First-principles data

| formula | case | theory | remark | result |
|---|---|---|---|---|
| 1L-TiOI2 in the NbOI2-type phase | second-lowest form kept from a search in a 1×2 cell, on the polar form's lattice, space group Pmm2 | r2SCAN+rVV10 | not checked against measurements; only roughly relaxed, and may have returned to the polar or another known form | energy referenced to the polar configuration 2 meV per 8-atom cell; magnitude of the potential step across it 0.00 V; thickness d (outermost atomic plane to outermost atomic plane) 3.99 angstrom |
| monolayer NbOClBr in the NbOI2 structure, Cl on the upper side and Br on the lower side | in a form with the cell's two metals shifted opposite ways, on the polar form's lattice | DFT (PBEsol) | not checked against measurements | energy referenced to the polar configuration 6.8 meV per 8-atom cell |
| 1L-NbOCl2 in the NbOI2-type phase | at -2% strain along the metal-oxygen chain axis with the other axis held, in a form with no polar shift, on the polar form's lattice | DFT-LDA | not checked against measurements; it has no polar well | energy referenced to the polar configuration 0.0 meV per 8-atom cell |
| an NbOI2-type monolayer of NbOI2 | at +2% strain along the halogen-bridged axis with the other axis held, in a form with no polar shift, on the polar form's lattice | DFT (PBEsol) | not checked against measurements | energy referenced to the polar configuration 0.16 meV per 8-atom cell |
| an NbOI2-type monolayer of NbOF2 | in a form that is antipolar, with alternate rows of cells reversed, on the polar form's lattice | r2SCAN+rVV10 | not checked against measurements | energy referenced to the polar configuration -6.7 meV per 8-atom cell |